Simulation summary

| crystal | symmetry | case | method | result |
|---|---|---|---|---|
| Ti | P6/mmm | - | WC | near-Fermi-level density of states (DOS, window half-width ≈ 0.4 eV) 1.190 states/eV per atom |
| Zr3Ta3Ir2 | R32 | - | vdW-DF-cx | computed bandgap energy 0.00 eV |
| AgH4Li3S2Se2 | #1 | superlattice, 1/1 stacking | DFT (r2SCAN) | E_form -0.63 eV/atom |
| Ta2CoAgCu4 | Pmm2 | 1 + 1 superlattice | SevenNet-0 (machine-learned potential) | E_form 0.13 eV/atom |